First-principles data

According to r2SCAN meta-GGA, trigonal As₂P₇Sn₁₂ (P3̄m1) has a bandwidth of hyperbolic dispersion of 0.00 eV, a metric chroma (C*) of 3, a lightness in CIE L*a*b* colour space of 88, an a* (CIE 1976 L*a*b*) of -3, a CIE 1976 colour parameter b* of 0.00 and a minimum plasma energy over polarizations of 3.14 eV.

According to r2SCAN meta-GGA, tetragonal BaBi₄Te₂Y₂ (P4mm) has a bandwidth of hyperbolic dispersion of 1.41 eV, a metric chroma (C*) of 9, a lightness in CIE L*a*b* colour space of 73, an a* (CIE 1976 L*a*b*) of 5, a CIE 1976 colour parameter b* of 8 and a minimum plasma energy over polarizations of 1.14 eV.

At the r2SCAN meta-GGA level, beta-CNb₂ (P3̄1m) shows a bandwidth of hyperbolic dispersion of 0.00 eV, a metric chroma (C*) of 4, a lightness in CIE L*a*b* colour space of 78, an a* (CIE 1976 L*a*b*) of -1, a CIE 1976 colour parameter b* of 4 and a minimum plasma energy over polarizations of 2.99 eV.

According to r2SCAN meta-GGA, tI32-BaGe₃ has a bandwidth of hyperbolic dispersion of 0.27 eV, a metric chroma (C*) of 4, a lightness in CIE L*a*b* colour space of 81, an a* (CIE 1976 L*a*b*) of -1, a CIE 1976 colour parameter b* of 4 and a minimum plasma energy over polarizations of 2.02 eV.